Calculated properties

r2SCAN+U run on VP2O7 (P-1, no. 2) finished: vanadium 3d occupation number per atom = 2.9, occupied V 3d band center relative to the valence band maximum = -3.73 eV, phosphorus 3p occupation number per atom = 1.1, occupied P 3p band center relative to the valence band maximum = -6.37 eV, oxygen 2p occupation number per atom = 5.0, occupied O 2p band center relative to the valence band maximum = -3.96 eV
r2SCAN run on BaZn2(PO4)2 (P21/c, no. 14) finished: oxygen 2p occupation number per atom = 5.2, occupied O 2p band center relative to the valence band maximum = -2.68 eV